amorphous indium gallium oxide with an atomic In:Ga ratio of 3:1, 18 Ga atoms, pristine, quenched model 7
functional: r2SCAN with semicore states
remark: such values missed their lab check; a learned potential made the glass
mean absolute C_Q(⁷¹Ga) (all sites): 17.6 MHz
mean gallium-71 quadrupolar coupling magnitude C_Q for the 10 atoms with 4 oxygen nearest neighbours: 15.7 MHz
mean gallium-71 quadrupolar coupling magnitude C_Q for the 6 atoms with 5 oxygen nearest neighbours: 21.9 MHz

SiHCl₃* → SiCl₃* + H* on Si-terminated IrSi(011) (b < a < c) with 7.6 Cl nm⁻² preadsorbed, periodic surface cell of 1.57 square nanometres
functional: RPBE//rev-vdW-DF2
remark: the layer rearranges into a higher form than its reference, and a lower one may exist
TS energy vs. gas-phase reactant: 2.97 eV
transition-state energy relative to that on the clean surface, both referenced to the gas phase: 2.57 eV

4H-silicon carbide, Si-site Be neighboring C-site P (BeSi–PC), ground-state configuration in each charge state
functional: r²SCAN
remark: not checked against measurements
lowest eigenvalue of the elastic dipole tensor in charge state 0 (positive for lattice expansion): 5.2 eV
intermediate eigenvalue of the elastic dipole tensor in charge state 0 (positive for lattice expansion): 14.5 eV
maximum eigenvalue of the elastic dipole tensor P_ij for q = 0 (positive = expansive): 15.1 eV

amorphous In-Ga-Zn oxide (In:Ga:Zn = 1:3:6), In atom (with a share of the trapped electrons; neighbours O at 2.16, 2.19, 2.24 and 2.27 Å; nearest metal In at 2.84 Å; 2.75 Å from the defect) at interstitial H (charge -1; as a hydroxyl; nearest metals Zn at 2.5 Å, Zn at 2.6 Å, In at 2.7 Å, In at 2.8 Å and In at 3.1 Å)
functional: HSE06 ΔSCF on r2SCAN geometries
remark: not checked against measurements; a learned potential made the glass; metals trap two of the electrons, and in HSE06 such forms are almost never as stable as charge +1; without the cell's charged background, about 0.2 eV higher per unit of positive charge
core-electron binding energy shift ΔCEBE of In 3d from the In mean in the defect-free film: -0.15 eV